Calculated properties

MS-PBEl predicts that RbCdTlCl6 (space group #149) has a volume of 35 Å^3/atom.
GGA-PBEsol predicts that NaRbK2OI2 (space group #107) has a Hill-averaged shear modulus GH of 6.75 GPa, a Young's modulus E in the Hill approximation of 17.61 GPa, a single-crystal elastic constant C11 of 31.34 GPa, a single-crystal elastic constant C12 of 6.02 GPa and a single-crystal elastic constant C13 of 8.07 GPa.
HSE06+D3(BJ) gives VF2Cl2 (space group #13) (under an applied pressure of 6 GPa) a calculated Eg of 1.8 eV.
GFN1-xTB (tight binding) gives c-BAs (-1% biaxial strain parallel to (110)) a strain-induced change in total energy of 3.201 meV atom⁻¹ and an average of the two in-plane principal stresses (tension taken as positive) of -3.976 GPa.
GGA-PBEsol predicts that CdCoNiPb (space group #216) (with the lattice vectors of CdRhNiPb) (remark: without LO-TO splitting) has a highest phonon wavenumber at q = 0 (without LO–TO splitting) of 153 cm-1.
EAM (force field) predicts that Fe2Pt3Co (space group C2/m) has a lowest q = 0 optical phonon frequency ν_opt (minus sign if imaginary) of 76.37 cm-1.
GGA-PBEsol predicts that IrLiIn2 (space group #225) has an electronic density of states near the Fermi level (within about 0.2 eV) of 0.364 states/eV per atom, a mean Fermi speed of 8.957 10⁵ m/s, a directionally averaged bare plasma frequency of 6.952 eV and a directionally averaged resistivity–mean free path product of 9.605 10⁻¹⁶ Ω m².
r²SCAN gives SrZnP (space group #12) (with the lattice vectors of CaZnP) a calculated lowest direct bandgap of 0.964 eV.
HSE gives Ga3AlN3As (space group #156) (sheared by +3.6% between the [1-100] and [11-20] axes) (remark: doubtful) a strain-induced change in total energy of 4.845 meV atom⁻¹.
HSE gives PbSi5C6 (space group #21) a calculated lowest direct bandgap of 2.512 eV.
r²SCAN predicts that Ti4RuIrSi4 (space group #12) has a theoretical density of 6.746 g/cm^3, an average nearest-neighbor distance of 2.457 angstrom, a unit-cell parameter a of 6.341 angstrom, a b of 7.649 angstrom, a c lattice constant of 6.344 angstrom and an angle β between the conventional lattice vectors a and c of 107.2 degrees.
PBEsol0+SOC gives Zn2SnGeN4 (space group I-4) (-0.5% uniaxial strain along [001]) a calculated Eg of 2.6 eV.
r²SCAN gives NiSi (space group #129) an electronic density of states near the Fermi level (within about 0.2 eV) of 0.273 states/eV per atom and a mean Fermi speed of 5.943 10⁵ m/s.
HSE predicts that ordered Mg0.5Zn0.5Se (space group #166) (-3.6% biaxial strain parallel to (10-10)) has a calculated Eg of 1.1 eV.
GGA-PBEsol predicts that ordered GaSb0.875P0.125 (space group #216) has a volume of 27 Å^3/atom.
TM predicts that Cs3TlF4 (space group R3m) (-2% biaxial strain in the (0001) plane) has a volume of 25 Å^3/atom.
SevenNet-0 (machine-learned potential) predicts that NbRhPtZn (space group #119) (remark: without LO-TO splitting) has a highest phonon wavenumber at q = 0 (without LO–TO splitting) of 155 cm-1.
HSE predicts that RbMgCsF4 (space group I4mm) has a calculated lowest direct bandgap of 8.465 eV.
PET-OMat-S (machine-learned potential) gives Mg2Zn5STe6 (space group #160) a bulk modulus K of 40 GPa.
MACE-MPA-0 (machine-learned potential) predicts that Co5In3 (space group #229) has a formation enthalpy of 0.2 eV per atom.
vdW-DF-cx predicts that ordered AgI0.75Cl0.25 (space group #221) (remark: doubtful: it includes the strain energy of another functional's geometry) has a formation enthalpy of -0.4 eV per atom.
PET-MAD-S 1.6 (machine-learned potential) predicts that Sr2Mg2ZnAg3Si4 (space group #8) has a transverse sound velocity vt of the polycrystalline aggregate of 2.534 km/s and a Debye temperature ΘD from the average sound velocity of 306.0 K.
SevenNet-l3i5 (machine-learned potential) predicts that NbV3Au2 (space group P-1) has a Debye temperature ΘD from the average sound velocity of 246.9 K.
GGA-PBEsol gives Ti2Ru (space group #139) an electrical resistivity at 300 K of 19 micro-ohm cm.